Co₄NiCu₃ [R3̄m], pressurized to 5 GPa | DFT-PBEsol | magnetic moment per atom: 0.9 Bohr magnetons per atom
VHf₂Pt₂S₁₀ [P3̄m1] | r²SCAN+D3(BJ) | magnetic moment per atom: 0.1 Bohr magnetons per atom
MnCo₇ [P6̄m2] | PBEsol+SOC (remark: doubtful) | magnetic moment per atom: 0.8 Bohr magnetons per atom
H₄MnO₂Cl₂ [C2/m] | DFT-PBEsol (remark: not the ground state) | magnetic moment per atom: 0.6 Bohr magnetons per atom
CeP₅ [P2₁/m] | DFT-PBEsol | magnetic moment per atom: 0.0 Bohr magnetons per atom
IrCo₅Ag₂ [Amm2], -0.5% strain applied along the [001] axis | DFT-PBEsol | magnetic moment per atom: 1.2 Bohr magnetons per atom
Rb2TlTb3S6 [C2/m] | HISS | magnetic moment per atom: 1.5 Bohr magnetons per atom
Mn₃Si (trimanganese silicide) [P6₃/mmc] | SCAN+rVV10 (remark: not the ground state) | magnetic moment per atom: 1.3 Bohr magnetons per atom
Ca₂MnCl₆ [R3̄] | BEEF-vdW | magnetic moment per atom: 0.6 Bohr magnetons per atom
HfVO₄ [C2/m], under biaxial strain of +2.4% in the (001) plane, other dimensions fixed | DFT-PBEsol | magnetic moment per atom: 0.2 Bohr magnetons per atom
FeCoNi6 [Cmcm], +1% biaxial strain in the (010) plane | DFT-HSE06 | magnetic moment per atom: 1.2 Bohr magnetons per atom
FePt3 [I4/mmm] | DFT-HSE06 | magnetic moment per atom: 1.2 Bohr magnetons per atom [measured: FePt3 (disordered fcc, Fm-3m): saturation moment per atom = 1 μB (disordered by cold working, low temperature)]